{"compound": "cubic strontium titanate", "space_group": "Pm-3m, #221", "system": "point defect Ce_Sr, with the pure elements as reservoirs", "method": "rev-vdW-DF2 with HSE06 band edges", "remark": "not checked against measurements", "midgap formation energy [eV]": -2.37, "most stable charge state with the Fermi level at midgap [e]": 2}
{"compound": "magnesium aluminate spinel", "system": "point defect Ar_i, with the pure elements as reservoirs", "method": "HSE06", "remark": "not converged with the cell's size; a lower state may be missing; not checked against measurements", "midgap formation energy [eV]": 9.11, "most stable charge state with the Fermi level at midgap [e]": 0.00, "formation energy in the 0 charge state with the Fermi level at the valence band maximum [eV]": 9.11}
{"compound": "cubic ordered Mg0.75Cd0.25Te", "space_group": "P-43m, #215", "system": "point defect Bi_Cd, an ordered alloy, in the growth that favours it most, with chemical potentials relative to the elements of 0 eV for Bi and -0.59 eV for Cd", "method": "r2SCAN+rVV10 with HSE06 band edges", "remark": "not checked against measurements", "midgap formation energy [eV]": 1.03}
{"compound": "tetragonal ordered In0.5Al0.5P", "space_group": "P-4m2, #115", "system": "point defect Sb_P, with the pure elements as reservoirs", "method": "HSE06", "remark": "not checked against measurements", "midgap formation energy [eV]": 1.00, "most stable charge state with the Fermi level at midgap [e]": 0.00, "formation energy in the 0 charge state with the Fermi level at the valence band maximum [eV]": 1.00}
{"compound": "zinc blende gallium antimonide", "space_group": "F-43m, #216", "system": "point defect Sc_Ga, with the pure elements as reservoirs", "method": "rev-vdW-DF2 with HSE06 band edges", "remark": "an unsure finite-size correction; not checked against measurements", "midgap formation energy [eV]": 0.07, "most stable charge state with the Fermi level at midgap [e]": 0.00}
{"compound": "monoclinic ordered Ga0.125Al0.875N", "space_group": "Cm, #8", "system": "point defect K_Al, an ordered alloy, on the 2a site with 4 N neighbours at a mean 1.90 Å, with the pure elements as reservoirs", "method": "r2SCAN with HSE06 band edges", "remark": "a lower state may be missing; not converged with the cell's size; not checked against measurements", "midgap formation energy [eV]": 8.29, "most stable charge state with the Fermi level at midgap [e]": -2}
{"compound": "tetragonal ordered Mg0.5Zn0.5Se", "space_group": "P-4m2, #115", "system": "point defect Zr_Zn, an ordered alloy, with the pure elements as reservoirs", "method": "HSE06", "remark": "a hybrid suits this metal reservoir poorly; not checked against measurements", "midgap formation energy [eV]": -0.04, "most stable charge state with the Fermi level at midgap [e]": 2, "formation energy in the +2 charge state with the Fermi level at the valence band maximum [eV]": -2.98, "formation energy in the +1 charge state with the Fermi level at the valence band maximum [eV]": -1.44, "formation energy in the 0 charge state with the Fermi level at the valence band maximum [eV]": 1.20}
{"compound": "orthorhombic lead zirconate (PbZrO3)", "space_group": "Pbam, #55", "system": "point defect Mn_Zr, with the pure elements as reservoirs", "method": "r2SCAN with HSE06 band edges", "remark": "not checked against measurements", "midgap formation energy [eV]": 5.40, "most stable charge state with the Fermi level at midgap [e]": -1}
{"compound": "monoclinic BiSbTe3", "space_group": "P2/m, #10", "system": "point defect Zr_Sb, an ordered alloy, with the pure elements as reservoirs", "method": "HSE06", "remark": "an unsure finite-size correction; a hybrid suits this metal reservoir poorly; not checked against measurements", "midgap formation energy [eV]": -2.37, "most stable charge state with the Fermi level at midgap [e]": 1, "formation energy in the +1 charge state with the Fermi level at the valence band maximum [eV]": -2.69}
{"compound": "α-antimony telluride", "system": "point defect K_Sb, with the pure elements as reservoirs", "method": "rev-vdW-DF2 with HSE06 band edges", "remark": "an unsure finite-size correction; not checked against measurements", "midgap formation energy [eV]": -1.28, "most stable charge state with the Fermi level at midgap [e]": -2}
{"compound": "cubic zinc telluride (ZnTe)", "space_group": "F-43m, #216", "system": "point defect Ag_i, with the pure elements as reservoirs", "method": "rev-vdW-DF2 with HSE06 band edges", "remark": "a lower state may be missing; not checked against measurements", "midgap formation energy [eV]": 1.49, "most stable charge state with the Fermi level at midgap [e]": 1}
{"compound": "cristobalite-like germanium diselenide", "space_group": "I-42d, #122", "system": "point defect Cu_Ge, with the pure elements as reservoirs", "method": "rev-vdW-DF2 with HSE06 band edges", "remark": "not checked against measurements", "midgap formation energy [eV]": 1.73, "most stable charge state with the Fermi level at midgap [e]": -1}
{"compound": "tetragonal ordered AlSb0.5As0.5", "space_group": "P-4m2, #115", "system": "point defect Mn_Al, an ordered alloy, with the pure elements as reservoirs", "method": "rev-vdW-DF2 with HSE06 band edges", "remark": "not checked against measurements", "midgap formation energy [eV]": 1.46, "most stable charge state with the Fermi level at midgap [e]": 0.00}
{"compound": "triclinic ordered GeSe0.75S0.25", "space_group": "P-1, #2", "system": "point defect Na_i, an ordered alloy, with the pure elements as reservoirs", "method": "r2SCAN+rVV10 with HSE06 band edges", "remark": "a lower state may be missing; not checked against measurements", "midgap formation energy [eV]": 0.14, "most stable charge state with the Fermi level at midgap [e]": 1}
{"compound": "cubic La2O3", "space_group": "Ia-3", "system": "C on La's site, on the 24d site with 6 O neighbours at a mean 2.45 Å, with the pure elements as reservoirs", "method": "rev-vdW-DF2 with HSE06 band edges", "remark": "a lower state may be missing; not checked against measurements", "midgap formation energy [eV]": 7.38, "most stable charge state with the Fermi level at midgap [e]": 1}
{"compound": "bixbyite dysprosium oxide", "system": "point defect Cr_i, with the pure elements as reservoirs", "method": "HSE06", "remark": "a lower state may be missing; a hybrid suits this metal reservoir poorly; the guest's 4f shell is frozen; not checked against measurements", "midgap formation energy [eV]": 1.41, "most stable charge state with the Fermi level at midgap [e]": 3, "formation energy in the +4 charge state with the Fermi level at the valence band maximum [eV]": -7.17, "formation energy in the +3 charge state with the Fermi level at the valence band maximum [eV]": -6.79, "formation energy in the +2 charge state with the Fermi level at the valence band maximum [eV]": -3.93, "formation energy in the +1 charge state with the Fermi level at the valence band maximum [eV]": 0.20}
{"compound": "monoclinic Al7BN8", "space_group": "Cm, #8", "system": "point defect Si_i, an ordered alloy, with the pure elements as reservoirs", "method": "HSE06", "remark": "a lower state may be missing; not converged with the cell's size; not checked against measurements", "midgap formation energy [eV]": 2.01, "most stable charge state with the Fermi level at midgap [e]": 2, "formation energy in the +2 charge state with the Fermi level at the valence band maximum [eV]": -3.04, "formation energy in the +1 charge state with the Fermi level at the valence band maximum [eV]": 0.15, "formation energy in the 0 charge state with the Fermi level at the valence band maximum [eV]": 3.76, "formation energy in the -1 charge state with the Fermi level at the valence band maximum [eV]": 7.46}
{"compound": "tetragonal ordered Ga0.5Al0.5Sb", "space_group": "P-4m2, #115", "system": "substitutional vanadium on the gallium site, an ordered alloy, with the pure elements as reservoirs", "method": "rev-vdW-DF2 with HSE06 band edges", "remark": "not checked against measurements", "midgap formation energy [eV]": 1.67, "most stable charge state with the Fermi level at midgap [e]": 0.00}
{"compound": "Ta3N5", "space_group": "Cmcm", "system": "Sc on Ta's site, on the 4c site with 6 N neighbours at a mean 2.08 Å, with the pure elements as reservoirs", "method": "r2SCAN with HSE06 band edges", "remark": "a lower state may be missing; not checked against measurements", "midgap formation energy [eV]": 0.39, "most stable charge state with the Fermi level at midgap [e]": -2}
{"compound": "zinc-blende CdS", "space_group": "F-43m", "system": "Ca on Cd's site, with the pure elements as reservoirs", "method": "r2SCAN with HSE06 band edges", "remark": "not checked against measurements", "midgap formation energy [eV]": -2.50, "most stable charge state with the Fermi level at midgap [e]": 0.00}
{"compound": "tetragonal hafnium silicate (HfSiO4)", "space_group": "I41/amd, #141", "system": "point defect Cd_Si, with the pure elements as reservoirs", "method": "r2SCAN with HSE06 band edges", "remark": "not converged with the cell's size; not checked against measurements", "midgap formation energy [eV]": 8.64, "most stable charge state with the Fermi level at midgap [e]": -2}
{"compound": "Ga3AlP4", "space_group": "P-43m", "system": "Ru on Ga's site, an ordered alloy, with the pure elements as reservoirs", "method": "rev-vdW-DF2 with HSE06 band edges", "remark": "not checked against measurements", "midgap formation energy [eV]": 2.10, "most stable charge state with the Fermi level at midgap [e]": 0.00}
{"compound": "rhombohedral yttrium oxyfluoride", "system": "point defect Re_Y, with the pure elements as reservoirs", "method": "r2SCAN with HSE06 band edges", "remark": "not checked against measurements", "midgap formation energy [eV]": 8.85, "most stable charge state with the Fermi level at midgap [e]": 2}
{"compound": "cubic ordered In0.25Al0.75As", "space_group": "P-43m, #215", "system": "point defect W_Al, an ordered alloy, with the pure elements as reservoirs", "method": "HSE06", "remark": "a hybrid suits this metal reservoir poorly; not checked against measurements", "midgap formation energy [eV]": 4.04, "most stable charge state with the Fermi level at midgap [e]": 1, "formation energy in the +2 charge state with the Fermi level at the valence band maximum [eV]": 2.95, "formation energy in the +1 charge state with the Fermi level at the valence band maximum [eV]": 2.97, "formation energy in the 0 charge state with the Fermi level at the valence band maximum [eV]": 4.11, "formation energy in the -1 charge state with the Fermi level at the valence band maximum [eV]": 5.89}
{"compound": "ordered Hf0.5Zr0.5O2", "space_group": "Cmmm, #65", "system": "point defect Ag_i, with the pure elements as reservoirs", "method": "HSE06", "remark": "a lower state may be missing; not checked against measurements", "midgap formation energy [eV]": 3.72, "most stable charge state with the Fermi level at midgap [e]": 1, "formation energy in the +3 charge state with the Fermi level at the valence band maximum [eV]": -1.49, "formation energy in the +2 charge state with the Fermi level at the valence band maximum [eV]": -0.47, "formation energy in the +1 charge state with the Fermi level at the valence band maximum [eV]": 1.04, "formation energy in the -1 charge state with the Fermi level at the valence band maximum [eV]": 10.38}
{"compound": "ZrSiO4", "space_group": "I41/amd", "system": "Re on Zr's site, with the pure elements as reservoirs", "method": "HSE06", "remark": "a hybrid suits this metal reservoir poorly; not checked against measurements", "midgap formation energy [eV]": 9.31, "most stable charge state with the Fermi level at midgap [e]": 0.00, "formation energy in the +3 charge state with the Fermi level at the valence band maximum [eV]": 3.42, "formation energy in the +2 charge state with the Fermi level at the valence band maximum [eV]": 4.25, "formation energy in the +1 charge state with the Fermi level at the valence band maximum [eV]": 6.25, "formation energy in the 0 charge state with the Fermi level at the valence band maximum [eV]": 9.31}
{"compound": "orthorhombic antimony selenide", "system": "point defect Ti_Sb, on the 4c site with 5 Se neighbours at a mean 2.84 Å, with the pure elements as reservoirs", "method": "rev-vdW-DF2 with HSE06 band edges", "remark": "a lower state may be missing; not checked against measurements", "midgap formation energy [eV]": -1.95, "most stable charge state with the Fermi level at midgap [e]": 1}
{"compound": "cubic ordered Ga0.875Al0.125As", "space_group": "F-43m, #216", "system": "point defect Er_Al, an ordered alloy, with the pure elements as reservoirs", "method": "r2SCAN with HSE06 band edges", "remark": "the guest's 4f shell is frozen; not checked against measurements", "midgap formation energy [eV]": -0.04, "most stable charge state with the Fermi level at midgap [e]": 0.00}
{"compound": "rhombohedral PZT 50/50 (Pb2ZrTiO6)", "space_group": "R3m, #160", "system": "point defect Be_Ti, with the pure elements as reservoirs", "method": "HSE06", "remark": "a hybrid suits this metal reservoir poorly; not checked against measurements", "midgap formation energy [eV]": 3.98, "most stable charge state with the Fermi level at midgap [e]": -2, "formation energy in the 0 charge state with the Fermi level at the valence band maximum [eV]": 6.88, "formation energy in the -2 charge state with the Fermi level at the valence band maximum [eV]": 7.90}
{"compound": "cubic ordered AlSb0.125As0.875", "space_group": "F-43m, #216", "system": "point defect P_Al, an ordered alloy, on the 16e site with 3 As + 1 Sb neighbours at a mean 2.49 Å, with the pure elements as reservoirs", "method": "rev-vdW-DF2 with HSE06 band edges", "remark": "not checked against measurements", "midgap formation energy [eV]": 2.23, "most stable charge state with the Fermi level at midgap [e]": 1}
{"compound": "cubic zinc sulfide", "system": "point defect Ag_i, with the pure elements as reservoirs", "method": "rev-vdW-DF2 with HSE06 band edges", "remark": "a lower state may be missing; not checked against measurements", "midgap formation energy [eV]": 2.41, "most stable charge state with the Fermi level at midgap [e]": 1}
{"compound": "luzonite Ga0.75Al0.25As", "system": "point defect Ag_Ga, an ordered alloy, with the pure elements as reservoirs", "method": "rev-vdW-DF2 with HSE06 band edges", "remark": "not checked against measurements", "midgap formation energy [eV]": 2.09, "most stable charge state with the Fermi level at midgap [e]": -1}